{"compound": "N on O's site in amorphous Ga-Zn oxide (Ga:Zn = 1:5)", "system": "at an O site originally bonded to Ga at 1.84 Å, Zn at 1.96 Å, Zn at 2.06 Å, Zn at 2.15 Å, Fermi level at the conduction band minimum, against ½N2 and ½O2", "method": "hybrid DFT (HSE06)", "remark": "a learned potential made the glass; not checked against measurements, and a related check on crystals missed; one site in one model", "formation energy in charge state +1 [eV]": 6.16, "formation energy in charge state -1 [eV]": 3.25}
{"compound": "acetic acid adsorbed on GaN(0001), with NH2 on three in four of the top Ga atoms and NH3 on the rest", "system": "coverage 0.95 per nm², reacted: split into C2H3O2 (unbound) and H (on N), 1 O-H bond opened", "method": "r2SCAN+rVV10", "remark": "not checked against measurements; the slab has an unscreened polarization field; other products may be lower", "energy change on reactive adsorption of the gas-phase molecule (negative if exothermic) [eV]": -0.81}
{"compound": "Σ73 (1 1 12)[1-10] symmetric tilt grain boundary in bcc Mo", "method": "DFT (r2SCAN)", "remark": "this method missed its lab check; may depend on the cell's size", "grain boundary energy (γ_gb) [J m-2]": 1.631, "V_exc per unit area [angstrom]": 0.15}
{"compound": "*CH3C(N)NCH2O → *CH3C(N)NCHO + *H over Cu(111)", "method": "rev-vdW-DF2", "r(C···H) of the scissile bond in the transition structure [angstrom]": 1.55, "imaginary frequency of the transition state (magnitude, rigid slab) [1/cm]": 921, "q_ads(TS), net Bader charge [e]": -1.33, "ZPE correction to E_a,fwd [eV]": -0.17}